At the TASK level, P substituting for O (site 2 of 3) in SO3 [P21/c] (1 in 24) shows a net spin moment of the cell of 1.006 μB and a largest spin moment on one atom of 0.466 μB.